Q: What does r²SCAN give for a Zn atom (bonded to 4 O; 3.62 Å from the defect) at an O vacancy (charge 0; the missing O was bonded to 2 Ga and 1 Zn; nearest metals Zn at 1.4 Å, Ga at 1.6 Å, Ga at 2.6 Å, Ga at 3.2 Å and Zn at 3.5 Å) in InGaZnO4 (amorphous, quench rate = 3 K/ps) (remark: such values missed their lab check; a learned potential made the glass)?
A: The quadrupole coupling C_Q of ⁶⁷Zn is 9.5 MHz and the field-gradient asymmetry η is 0.35.